formula	symmetry	system	theory	electronic density of states near the Fermi level (within about 0.2 eV) [states/eV per atom]
intermetallic Ti$_{4}$Co	I4/m, no. 87	(100)-oriented surface, 10.5 Å thick	r2SCAN	1.099